Task: estimate the HSE result for C substituting for O, with H added, near the a-Al2O3/a-InGaZn4O7 interface (6.6 Å into the amorphous InGaZn4O7 from interface 1) (remark: one site in one model; one charge is only metastable; the glass itself may hold the carrier; the passivant doesn't stay bonded at the defect; includes a wider rearrangement of the stack; this method missed its lab check).
Answer: transition level above valence band of amorphous InGaZn4O7 (+3/+2) 3.31 eV and transition level above valence band of amorphous InGaZn4O7 (+1/0) 2.54 eV

Task: estimate the r²SCAN result for nitrogen substituting for oxygen near the interface of amorphous HfO2 on amorphous InGaZn4O7 (0.7 Å into the amorphous HfO2 from interface 2, at a site bonded to 3 Hf) (remark: one site in one model; the defect moves or rebonds away from this site; includes a wider rearrangement of the stack; not converged with the cell's size; its depth differs with its charge; the same calculation in HSE06 missed its lab check).
Answer: transition level above valence band of amorphous InGaZn4O7 (+5/+4) 1.07 eV